HSE06 predicts that cubic BaPdSn (space group No. 198) has a density of states within about 0.4 eV of the Fermi level of 0.268 states/eV per atom.
HSE06 gives rhombohedral AsLaSSr(11-20) (space group No. 160) (film 6.5 angstroms in thickness) a mean distance to the nearest neighbour of 2.928 Å, a distance between the film's outermost nuclei of 4.573 Å and a shortest distance between two atoms of 2.865 Å.
HSE06 gives tetragonal AgHfZr2(110) (space group No. 123) (film 8.9 angstroms in thickness) a density of states within about 0.2 eV of the Fermi level of 0.856 states/eV per atom.
optB86b-vdW predicts that a S-on-Te substitution (site 1 of 2) in monoclinic Sn2SrTe3 (space group No. 12) (on 1 of 15 sublattice sites) (remark: doubtful: it includes the strain energy of another functional's geometry) has a substitution energy of -0.47 eV.
r²SCAN gives orthorhombic HfOTi2 (space group No. 65) a lattice constant a of 4.629 Å, a lattice constant b of 8.332 Å, a lattice constant c of 3.008 Å, a density of 8.310 g/cm³, a mean distance to the nearest neighbour of 2.139 Å and a shortest distance between two atoms of 2.080 Å.
GLLB-SC gives tetragonal ordered BaSe0.5Te0.5(110) (space group No. 123) (film 6.8 angstroms in thickness) a calculated band gap of 3.98 eV.
r2SCAN+SOC predicts that tetragonal Cu2GaLa2 (space group No. 127) has a density of states within about 0.4 eV of the Fermi level of 0.680 states/eV per atom.
HSE06 gives a neutral Te vacancy in SnGeSeTe (space group Pm) (32-atom cell, from the pure elements) (remark: doubtful: it includes the strain energy of another functional's geometry) a defect formation energy of 1.57 eV.
MACE-MPA-0 (machine-learned potential) predicts that a neutral vacancy on the Ga sublattice (site 2 of 6) in monoclinic Al2Ga6N5P3 (space group No. 6) (32-atom supercell, referenced to the pure elements) has a defect formation energy of 3.62 eV.
rVV10 predicts that trigonal Ga23GeS12Se12 (space group No. 157) has a calculated gap between filled and empty levels of 0.000 eV.
r²SCAN gives a neutral vacancy on the As sublattice (site 2 of 6) in orthorhombic As6Ga5In2Sb (space group No. 44) (28-atom supercell, referenced to the pure elements) a defect formation energy of 2.85 eV.
HSE06 gives M-GdO4Ta(110) (film 9.6 angstroms in thickness) a largest spin moment on one atom of 6.844 μB.
Hartree-Fock+SOC gives monoclinic AuO2Sr (space group No. 12) a calculated widest gap near the Fermi level of 9.816 eV and a calculated gap between filled and empty levels of 9.816 eV.
HISS predicts that rhombohedral ordered Cd0.75Zn0.25S(11-20) (space group No. 160) (film 6.0 angstroms in thickness) has a calculated band gap of 3.30 eV.
r²SCAN predicts that monoclinic Co2Ni3V (space group No. 8) (remark: doubtful) has a density of 8.734 g/cm³, a mean distance to the nearest neighbour of 2.467 Å, a lattice constant a of 7.902 Å, a lattice constant b of 3.545 Å, a lattice constant c of 4.951 Å and a β of the conventional cell of 109.0 °.
r²SCAN predicts that a neutral vacancy on the Nb sublattice (8-fold site) in tetragonal B2Nb3Ru5 (space group No. 127) (40-atom supercell, referenced to the pure elements) (remark: doubtful) has a defect formation energy of 3.05 eV.
DD-r2SCANH gives a Mn-on-Rh substitution in rhombohedral KRhSe2 (space group No. 160) (14.3% Mn doping) (remark: doubtful: the run may have ended in a false, metastable or unconverged electronic or spin state) a calculated widest gap near the Fermi level of 0.984 eV and a calculated gap between filled and empty levels of 0.000 eV.
WC gives orthorhombic InRuZr(110) (space group No. 63) (film 8.1 angstroms in thickness) a work function of 3.00 eV.
r²SCAN gives Mo substituting for Ta in TaZnAl2 (space group P4/mmm) (1 in 8) a lattice constant a of 3.970 Å, a lattice constant c of 3.846 Å, a mean distance from the doped site to its 12 nearest neighbours of 2.764 Å and a change in volume per atom of -0.576 %.
PET-OMat-S (machine-learned potential) predicts that orthorhombic Ge2YZn2(001) (space group No. 63) (film 7.9 angstroms in thickness) has a surface energy of 0.88 J/m².
PBEsol gives BaCaAg2As2 (space group P-3m1) an energy of formation of -0.79 eV per atom.
r²SCAN predicts that a neutral vacancy on the Ca sublattice in trigonal AsCaMg2P (space group No. 156) (calculated in a cell of 45 atoms) has a mean outward shift of the defect site's first shell of neighbours of 0.060 Å and a largest shift of a host atom of 0.133 Å.
PET-OMAD-S (machine-learned potential) predicts that rhombohedral AgBaGaMg (space group No. 160) has a volume of 27.6 Å³ per atom.
HSE06 gives tetragonal AuCo2Hf2(100) (space group No. 127) (film 3.5 angstroms in thickness) (remark: doubtful: it includes the strain energy of another functional's geometry) a surface energy of 1.37 J/m².